DFT results

Within rev-vdW-DF2, Al(CH₃CH(CH₂)CH₃)F₂/RuAl(110) (Al/Ru-terminated) (remark: this method missed its lab check) is found to have an energy of adsorption (negative = exothermic) of -1.90 eV and an E_form using solid Al and CH₄, HF and H₂ gases as references of -2.02 eV. Within rev-vdW-DF2, HCOOH on CO-precovered Ir(211) (9.1 CO/nm²) (1.09 nm² cell) (remark: this method missed its lab check on clean surfaces) is found to have an energy of adsorption (negative = exothermic) of -0.60 eV and a ΔE_ads relative to the clean surface (positive = weaker adsorption) of 0.52 eV. HI adsorbed on the Al-terminated (001) face of θ-CuAl₂ after hydrogen preadsorption to 19.2 atoms per nm² (1.46 nm² cell) was studied in RPBE//rev-vdW-DF2 (remark: the same calculation in rev-vdW-DF2 missed its lab check on clean surfaces; the surface itself rearranges), where its energy of adsorption (negative = exothermic) equals 0.10 eV. Within rev-vdW-DF2, CH₃CH(CH₂)CH₃-precovered (3.6 nm⁻²), Al-terminated Al₃Ti(110) with adsorbed TiBr₄ (1.4 nm² cell) (remark: this method missed its lab check on clean surfaces; the program warned about an electronic state; an adsorbed state may be short-lived) is found to have an energy of adsorption (negative = exothermic) of -0.67 eV. Within rev-vdW-DF2, Rh(CH₂CHCH₂)₃ on Rh(111) with 3.8 preadsorbed N atoms per nm² (1.57 nm² cell) (remark: this method missed its lab check on clean surfaces) is found to have an energy of adsorption (negative = exothermic) of -1.46 eV. Within rev-vdW-DF2, Al(CH3CH(CH2)CH3)2I adsorbed on Al/Cu-terminated η2-CuAl(001) (axes b < c < a) (remark: this method missed its lab check) is found to have an energy of adsorption (negative = exothermic) of -1.97 eV and an E_form using solid Al and CH₄, HI and H₂ gases as references of 2.13 eV. Within optB88-vdW//rev-vdW-DF2, F adatom on Hf/N-terminated HfN(100) (remark: the same calculation in rev-vdW-DF2 missed its lab check) is found to have an energy of adsorption (negative = exothermic) of -6.38 eV and a ΔE_form (ref. HF(g) and H₂(g)) of -2.59 eV. Within rev-vdW-DF2, SiH₃Br/MoSi₂(110) (tetragonal phase, Mo/Si-terminated) (remark: this method missed its lab check) is found to have an energy of adsorption (negative = exothermic) of -1.79 eV and a formation energy relative to SiH₄(g), HBr(g) and H₂(g) of -2.52 eV. Within rev-vdW-DF2, SiH₂I₂ adsorbate on RhSi(011) in the MnP structure type (axis setting b < a < c), Si-terminated and precovered with 8.8 Cl atoms per nm² (1.58 nm² cell) (remark: this method missed its lab check on clean surfaces) is found to have an energy of adsorption (negative = exothermic) of -0.72 eV. Within RPBE-D3//r²SCAN+rVV10, HBr/β-Si₃N₄(0001) with 6.0 nm⁻² Si–H and 6.0 nm⁻² NH (coverage 0.67 per nm², intact) (remark: not checked against measurements; at best metastable, as a reacted form is lower in r2SCAN+rVV10) is found to have an adsorption energy, defined as E(adsorbate/surface) − E(surface) − E(free adsorbate) of -0.36 eV. Within r²SCAN+rVV10//rev-vdW-DF2, adsorbed SiF₃I on the silicon-terminated (210) surface of HfSi (indexed with b < c < a) (remark: the same calculation in rev-vdW-DF2 missed its lab check) is found to have an energy of adsorption (negative = exothermic) of -0.75 eV and a formation energy referenced to gas-phase HF, SiH₄, HI and H₂ of -5.48 eV. Within RPBE//rev-vdW-DF2, CH₃CH₂CH₃ adsorbed on CoSi₂(110) exposing both Co and Si atoms (remark: the same calculation in rev-vdW-DF2 missed its lab check) is found to have an energy of adsorption (negative = exothermic) of 0.15 eV and a ΔE_form (ref. CH₄(g) and H₂(g)) of 1.75 eV.